At the HSE03 level, the TaMnPt<sub>2</sub>(100) surface in I4/mmm (3.9-Å-thick slab) (remark: doubtful) shows a density of states within about 0.2 eV of the Fermi level of 0.412 states/eV per atom.
At the r²SCAN level, a slab model of the (001) surface of MgTaGe (around 14 Å in thickness, indices relative to the ordered structure's axes, outermost Mg exchanged for Cd) shows a density of states within about 0.2 eV of the Fermi level of 0.543 states/eV per atom.